Task: estimate the DFT-HSE06 result for CoAl3O6 (R3).
Answer: net magnetic moment μ 0.00 μB per atom

Q: What does DFT-r2SCAN give for orthorhombic Ag2S3 (Fdd2, no. 43)?
A: The E_form is -0.01 eV atom⁻¹.

Q: What does r²SCANh give for monoclinic ScGa3Nb12O36 (Cm, no. 8)?
A: The average volume per atom is 12.1 Å3/atom.

Q: What does r²SCAN+U+rVV10 give for orthorhombic Ni2SiO4 (dinickel orthosilicate) (Pnma, no. 62)?
A: The G-modulus is 82 GPa and the modulus of elasticity is 211 GPa.
In experiments on Ni2SiO4 (Pnma), the shear modulus is 80.7 GPa (olivine, single crystal, 298 K, Hill average of single-crystal constants, Brillouin scattering).

Q: What does DFT-r2SCAN give for orthorhombic YAlSiO5 (Pbam, no. 55)?
A: The crystal density is 4.65 g/cm^3, the energy relative to the most stable decomposition products is 33 meV atom⁻¹ and the crystal binding energy relative to isolated atoms is 6.73 eV atom⁻¹.

Q: What does DFT-r2SCAN give for Zn24Ga23AsO24N24 (Cm)?
A: The crystal density is 5.85 g/cm^3, the energy relative to the most stable decomposition products is 90 meV atom⁻¹ and the crystal binding energy relative to isolated atoms is 4.04 eV atom⁻¹.

Q: What does HSE06+D3 give for Ga2TeS2 (I41md)?
A: The average volume per atom is 24.4 Å3/atom.

Task: estimate the DFT-r2SCAN result for a dilute Cu solute in PtB (R-3m).
Answer: heat of solution of copper on the platinum sublattice 0.57 eV, ΔH_sol(Cu on Pt site) at saturation 0.73 eV, relaxation volume of Cu on the Pt site -3.6 Å3 and Cu_Pt–vacancy binding energy 0.32 eV

Q: What does r²SCAN+rVV10 give for tetragonal Cu2GaAlTe4 (I-4, no. 82)?
A: The G-modulus is 28 GPa and the modulus of elasticity is 72 GPa.

Task: estimate the DFT-r2SCAN result for rhombohedral Sc3Zr2C2N2 (R-3m, no. 166) (NSP calculation).
Answer: E_form -1.33 eV atom⁻¹

Q: What does the study of adsorption in HSE06 (starting from r²SCAN's structures) give for tetragonal YNb2Ga4(101) (I4/mmm, no. 139)?
A: The energy of hydrogen adsorption with the Heyd–Scuseria–Ernzerhof (HSE06) functional is -0.62 eV, the energy of nitrogen adsorption with the Heyd–Scuseria–Ernzerhof (HSE06) functional is -0.90 eV and the HSE06 adsorption energy of H relative to that of N is 0.27 eV.

Q: What does DFT-r2SCAN give for triclinic Ba8SrAu4TaO16 (P1, no. 1) (remark: the magnetic order is undecided)?
A: The maximum local magnetic moment is 0.27 μB and the saturation magnetization is 0.02 T.